At the HSE06-D3(BJ)//r²SCAN+rVV10 level, the reaction Zr* + 4 F* + 4 HBr(g) → Zr vacancy + ZrBr4(g) + 4 HF(g) at a top Zr atom (originally bonded to 6 F; already out on the surface, 6.4 Å from its lattice site) on fluorinated (-111) facet of m-ZrO2 carrying 18.0 F per square nanometre (restructured surface, 1.33 nm² supercell) (remark: r2SCAN+rVV10 missed its lab check on which materials etch; the surface has many rebuilt forms, and lower ones may exist; the surface is metastable, as it has a lower form) shows an energy change of the overall reaction per etched atom of 2.86 eV.
At the RPBE//r²SCAN+rVV10 level, the reaction Sr* + 2 F* + 2 NH3(g) → Sr vacancy + Sr(NH2)2(g) + 2 HF(g) at a top Sr atom (originally bonded to 7 F) on SrF2(111) (1.29 nm² cell) (remark: r2SCAN+rVV10 missed its lab check on which materials etch) shows an energy change of the overall reaction per etched atom of 8.37 eV.
According to ωB97M-V//r²SCAN+rVV10, the reaction Al* + 3 HCl(g) + 2 PEt3(g) → Al vacancy holding 3 H + AlCl3(PEt3)2(g) at a top Al atom (originally bonded to 3 O) on unmodified α-Al2O3(0001) surface (lateral cell area of 1.37 nm²) (remark: not checked against measurements) has an energy change of the overall reaction per etched atom of -3.64 eV.
At the RPBE//r²SCAN+rVV10 level, the reaction Ga* + 3 F* + 2 SiBr4(g) → Ga vacancy + GaFBr2(g) + 2 SiFBr3(g) at a top Ga atom (originally bonded to 5 F) on GaF3(01-12) at its fivefold site (2.01 nm² cell) (remark: r2SCAN+rVV10 missed its lab check on which materials etch) shows an energy change of the overall reaction per etched atom of 0.32 eV.
At the r²SCAN+rVV10 level, the reaction Sn* + 4 F* + HBr(g) → Sn vacancy + SnF3Br(g) + HF(g) at a top Sn atom (originally bonded to 6 F) on SnF4(001) (lateral cell area of 1.65 nm²) (remark: this method missed its lab check on which materials etch) shows an energy change of the overall reaction per etched atom of 3.95 eV.
At the rev-vdW-DF2//r²SCAN+rVV10 level, the etch reaction CdF2(s) + HCOOH(g) → CdF(HCOO)(g) + HF(g) of CdF2 (bulk) (space group Fm-3m) (remark: only r2SCAN+rVV10 has a lab check's verdict) shows an energy change of the overall reaction per etched atom of 2.25 eV.
According to rev-vdW-DF2//r²SCAN+rVV10, the reaction Al* + 3 F* + HBr(g) → Al vacancy + AlF2Br(g) + HF(g) at a top Al atom (originally bonded to 5 F) on alpha-AlF3(11-20) (lateral cell area of 1.39 nm²) (remark: r2SCAN+rVV10 missed its lab check on which materials etch) has an energy change of the overall reaction per etched atom of 3.77 eV.
At the rev-vdW-DF2//r²SCAN+rVV10 level, the etch reaction HfF4(s) + 4 CF3COOH(g) → Hf(CF3COO)4(g) + 4 HF(g) of HfF4 (bulk) (space group C2/c) (remark: only r2SCAN+rVV10 has a lab check's verdict) shows an energy change of the overall reaction per etched atom of 2.89 eV.
At the rev-vdW-DF2//r²SCAN+rVV10 level, the reaction Ca* + 2 F* + pyridine(g) → Ca vacancy + CaF2(py)(g) (py = pyridine) at a top Ca atom (originally bonded to 7 F) on CaF2(111) (1.52 nm² cell) (remark: not checked against measurements) shows an energy change of the overall reaction per etched atom of 4.87 eV.
According to HSE06-D3(BJ)//r²SCAN+rVV10, the etch reaction MnCl2(s) + 2 PEt3(g) → MnCl2(PEt3)2(g) of bulk MnCl2 (space group R-3m) (remark: only r2SCAN+rVV10 has a lab check's verdict) has an energy change of the overall reaction per etched atom of -0.11 eV.
According to r²SCAN+rVV10, the reaction Y* + 3 F* + SiCl4(g) → YF2Cl(g) + SiFCl3(g) at the added Y atom (originally bonded to 6 F) on YF3(010) with a single extra YF3 formula unit (lateral cell area of 1.66 nm²) (remark: this method missed its lab check on which materials etch) has an energy change of the overall reaction per etched atom of 2.95 eV.
At the HSE06-D3(BJ)//r²SCAN+rVV10 level, the reaction Hf* + 4 F* + Ga(NMe2)3(g) → Hf vacancy + HfF3(NMe2)(g) + GaF(NMe2)2(g) at a top Hf atom (originally bonded to 6 F) on amorphous HfOF2 (a-HfOF2) (lateral cell area of 1.39 nm²) (remark: r2SCAN+rVV10 missed its lab check on which materials etch; one site of one small amorphous model) shows an energy change of the overall reaction per etched atom of 2.90 eV.